First-principles data

Formula; Space group; Case; Functional; Mean distance to the nearest neighbour [Å]; Distance between the film's outermost nuclei [Å]; Shortest distance between two atoms [Å]
hcp Y; P63/mmc; (10-10) surface, 12.5 Å film; PBEsol; 3.424; 10.23; 3.374
CSi3; R3m; (11-20) surface, 5.0 Å film; PBEsol; 1.982; 4.492; 1.811
NiRu; C2/m, #12; (1 0 0) slab, 16.7 Å thin film; LDA; 2.503; 14.59; 2.499
Ge2NOP; Cc, #9; (0 1 0) slab, 6.2 Å thin film; PBEsol; 1.913; 4.796; 1.796